First-principles data

Task: estimate the PBEsol result for LiSi2P3 (Imm2) (remark: doubtful: differences from other cells or methods may come from unequal k-meshes, smearings or other settings).
Answer: lowest optical phonon at the zone centre (negative if imaginary) 70.48 cm⁻¹

Q: What does PBEsol give for W3Si4 (I4/mmm)?
A: The lowest optical phonon at the zone centre (negative if imaginary) is 128.0 cm⁻¹.

Task: estimate the PBEsol result for ZnInF6 (R-3) (sheared by +1.8% between the [0001] and [1-100] axes).
Answer: lowest optical phonon at the zone centre (negative if imaginary) 92.49 cm⁻¹

Q: What does r²SCAN give for Hf4TaW3Si4 (I-42m) (ε_biax = -1.5% in the (001) plane)?
A: The lowest optical phonon at the zone centre (negative if imaginary) is -28.03 cm⁻¹.

Task: estimate the r²SCAN+D3(BJ) result for CCl2F2 (Fdd2) (P = 3 GPa).
Answer: lowest optical phonon at the zone centre (negative if imaginary) 16.79 cm⁻¹

Q: What does MACE-MPA-0 (machine-learned potential) give for NiB (Cmcm) (+3% shear strain between [010] and [100])?
A: The lowest optical phonon at the zone centre (negative if imaginary) is 196.2 cm⁻¹.

Task: estimate the PET-MAD-S 1.6 (machine-learned potential) result for ordered Zr0.25Ti0.75Au (P4mm).
Answer: lowest optical phonon at the zone centre (negative if imaginary) 55.20 cm⁻¹

Task: estimate the optB88-vdW result for RbTaSBr4 (C2).
Answer: lowest optical phonon at the zone centre (negative if imaginary) 44.03 cm⁻¹

Task: estimate the optB88-vdW result for antiperovskite Ba3SnO (Pm-3m).
Answer: lowest optical phonon at the zone centre (negative if imaginary) 47.31 cm⁻¹

Q: What does r²SCAN give for MgSnO3 (C2/m)?
A: The lowest optical phonon at the zone centre (negative if imaginary) is 89.91 cm⁻¹.

Task: estimate the PBEsol result for ZrAgAu4 (F-43m) (lattice fixed to that of ZrAgCu4).
Answer: lowest optical phonon at the zone centre (negative if imaginary) -80.26 cm⁻¹

Task: estimate the PET-OMAD-S (machine-learned potential) result for HgZn4SeTe4 (Cm) (ε_biax = +1.5% in the (001) plane).
Answer: lowest optical phonon at the zone centre (negative if imaginary) 25.88 cm⁻¹

Q: What does PET-OMat-S (machine-learned potential) give for SrMgIn4Pd2 (Immm)?
A: The lowest optical phonon at the zone centre (negative if imaginary) is 58.23 cm⁻¹.

Task: estimate the HSE06 result for In2BNP2 (Cm) (uniaxial [001] strain of -2.25%, laterally clamped).
Answer: lowest optical phonon at the zone centre (negative if imaginary) 81.21 cm⁻¹

Q: What does rVV10 give for MoSSe (Cm)?
A: The lowest optical phonon at the zone centre (negative if imaginary) is 115.5 cm⁻¹.

Q: What does SevenNet-l3i5 (machine-learned potential) give for NiAgIn4 (P4/mmm)?
A: The lowest optical phonon at the zone centre (negative if imaginary) is 52.81 cm⁻¹.